{"compound": "Ta-Nb-Pd compound TaNbPd", "space_group": "No. 129", "system": "-3% biaxial strain in the (001) plane", "method": "PET-OMat-S (machine-learned potential)", "elastic strain energy [meV/atom]": 26.50, "half-trace of the in-plane stress tensor (compression negative) [GPa]": -8.096}
{"compound": "Mg₂SnSiN₄", "space_group": "No. 82", "system": "-1.5% biaxial strain in the (001) plane", "method": "PBEsol+D3", "elastic strain energy [meV/atom]": 2.054, "half-trace of the in-plane stress tensor (compression negative) [GPa]": -1.833}
{"compound": "Mg₂In₄AlZnSn₄", "space_group": "No. 23", "system": "-0.5% biaxial strain in the (010) plane", "method": "DFT-r2SCAN", "elastic strain energy [meV/atom]": 0.356, "half-trace of the in-plane stress tensor (compression negative) [GPa]": -0.493}
{"compound": "InSiTe3", "system": "sheet, -1.5% biaxial strain in its plane", "method": "PET-OMat-S (machine-learned potential)", "elastic strain energy [meV/atom]": 3.786, "mean normal membrane stress (tension positive) [N/m]": -0.938}
{"compound": "NaLi₂AcP₂ (sodium lithium actinium phosphide)", "space_group": "No. 164", "system": "+0.8% uniaxial strain along [0001]", "method": "PET-OMat-S (machine-learned potential)", "elastic strain energy [meV/atom]": 0.315, "σ_uniaxial (tensile > 0) [GPa]": 0.583}
{"compound": "CuAu-ordered InGaP2", "space_group": "P-4m2", "system": "-1.2% biaxial strain in the (001) plane", "method": "GFN1-xTB (tight binding)", "elastic strain energy [meV/atom]": 2.134, "half-trace of the in-plane stress tensor (compression negative) [GPa]": -1.196}
{"compound": "UCo₂Ge₂ (uranium cobalt germanide)", "space_group": "No. 139", "system": "+2.4% biaxial strain in the (001) plane", "method": "DFT-r2SCAN", "remark": "doubtful", "elastic strain energy [meV/atom]": 8.585, "half-trace of the in-plane stress tensor (compression negative) [GPa]": 3.567}
{"compound": "Mn-Fe-Ni compound MnFe₃Ni₈", "space_group": "No. 69", "system": "+4.5% shear strain between [001] and [010]", "method": "MACE-MPA-0 (machine-learned potential)", "elastic strain energy [meV/atom]": 9.509, "shear stress component [GPa]": 5.994}
{"compound": "SnSi4Ge4C", "space_group": "Cm", "system": "+2.25% biaxial strain in the (100) plane", "method": "r²SCANh+SOC", "elastic strain energy [meV/atom]": 12.00, "half-trace of the in-plane stress tensor (compression negative) [GPa]": 4.175}
{"compound": "Be-Co-Ir-Al compound Be₈CoIrAl₂", "space_group": "No. 115", "system": "+1% uniaxial strain along [100]", "method": "PET-OMAD-S (machine-learned potential)", "elastic strain energy [meV/atom]": 0.911, "σ_uniaxial (tensile > 0) [GPa]": 3.123}
{"compound": "Rb₃SbF₆", "space_group": "No. 146", "system": "+2% biaxial strain in the (0001) plane, other dimensions held", "method": "SevenNet-l3i5 (machine-learned potential)", "elastic strain energy [meV/atom]": 3.808, "half-trace of the in-plane stress tensor (compression negative) [GPa]": 1.311}
{"compound": "Sc-Ir-Co compound Sc₆IrCo₅", "space_group": "No. 65", "system": "+3% uniaxial strain along [001]", "method": "DFT-PBEsol", "remark": "doubtful", "elastic strain energy [meV/atom]": 4.433}
{"compound": "Ga₇AlAs₂Sb₆", "space_group": "No. 6", "system": "+0.8% biaxial strain in the (001) plane", "method": "DFT-PBEsol", "elastic strain energy [meV/atom]": 0.800, "half-trace of the in-plane stress tensor (compression negative) [GPa]": 0.613}
{"compound": "MgYNi4", "space_group": "F-43m", "system": "-2% uniaxial strain along [110]", "method": "PET-OMat-S (machine-learned potential)", "elastic strain energy [meV/atom]": 3.030, "σ_uniaxial (tensile > 0) [GPa]": -3.449}
{"compound": "La₄NiO₈ (lanthanum nickel oxide)", "space_group": "No. 65", "system": "+0.5% uniaxial strain along [001]", "method": "DFT-PBEsol", "elastic strain energy [meV/atom]": 0.137, "σ_uniaxial (tensile > 0) [GPa]": 0.645}
{"compound": "Fe₄Co₄N (iron cobalt nitride)", "space_group": "No. 139", "system": "+3.6% shear strain between [110] and [001]", "method": "MACE-MPA-0 (machine-learned potential)", "elastic strain energy [meV/atom]": 5.723, "shear stress component [GPa]": 4.641}